Compound; Space group; Functional; Directionally averaged hole effective mass (harmonic mean) [m₀]
1T-HfSe2; P-3m1, #164; DFT-LDA; 0.228